We ran HISS on the neutral V_C defect (site 1 of 2) in monoclinic HfTa5C6 [C2/m, No. 12] (36-atom cell) and found that its density of states within about 0.4 eV of the Fermi level is 0.238 states/eV per atom.
We ran DFT-PBEsol on the Ga_Co defect in cubic RhCoAl2 [Fm-3m, No. 225] (1 in 8) and found that its density of states within about 0.4 eV of the Fermi level is 0.482 states/eV per atom.
When Si substituting for Ir in BaIr2 [P4332] (1 in 16) is calculated with hybrid DFT (HSE06), the density of states within about 0.4 eV of the Fermi level is 0.429 states/eV per atom.
When the Zr_Pd defect in B2 PdCu (1 in 16) is calculated with DFT-PBEsol, the density of states within about 0.4 eV of the Fermi level is 0.489 states/eV per atom.
When the Br_Cl defect in tetragonal EuBi2O4Cl [P4/mmm, No. 123] (1 in 4) is calculated with DFT-PBEsol, the density of states within about 0.4 eV of the Fermi level is 0.653 states/eV per atom, the spin polarisation near the Fermi level is 99.90 %, the net spin moment of the cell is 24 μB and the largest spin moment on one atom is 6.064 μB.
We ran hybrid DFT (HSE06) on the Cd_Ni defect in tetragonal HfNi2Si2 [I4/mmm, No. 139] (1 in 10) and found that its density of states within about 0.4 eV of the Fermi level is 0.309 states/eV per atom.
When AgCu3Al6 [P3m1] is calculated with r²SCAN+SOC, the density of states within about 0.4 eV of the Fermi level is 0.241 states/eV per atom.
When the Ga_Zn defect in tetragonal MgRhZn [I4mm, No. 107] (1 in 9) is calculated with HSEsol, the density of states within about 0.4 eV of the Fermi level is 0.215 states/eV per atom.
When hexagonal Pd6Ag2Ge [P-62m, No. 189] is calculated with r²SCAN+D3(BJ)-ATM, the density of states within about 0.4 eV of the Fermi level is 0.461 states/eV per atom.
When the neutral V_Ru defect (next to 8 Al) in tetragonal TiRu3Al2 [P4/mmm, No. 123] (24-atom cell) is calculated with DFT (r2SCAN) (remark: doubtful), the density of states within about 0.4 eV of the Fermi level is 0.543 states/eV per atom.
When a neutral Pt-on-Pd antisite (next to 2 Fe, 5 Pd and 5 Pt) in Fe2Pt5Pd5 [C2/m] (36-atom cell) is calculated with DFT (r2SCAN), the density of states within about 0.4 eV of the Fermi level is 0.788 states/eV per atom, the spin polarisation near the Fermi level is -15.93 %, the net spin moment of the cell is 30.39 μB and the largest spin moment on one atom is 3.556 μB.
We ran vdW-DF3-opt1 on tetragonal Ca2Ni3CuGa4 [P-4m2, No. 115] and found that its density of states within about 0.4 eV of the Fermi level is 0.558 states/eV per atom.